DFT results

orthorhombic praseodymium scandate (PrScO3) (No. 62) was studied in r2SCAN meta-GGA, where its max. principal κL (300 K, BTE, r2SCAN) equals 5.97 W/m·K.